First-principles data

According to GGA-PBEsol, CoCu4Ni [R-3m] has an a-axis lattice constant of 3.825 Å, a c-axis length of 18.71 Å, a ρ_calc of 7.811 g/cc and a mean nearest-neighbour distance of 2.339 Å.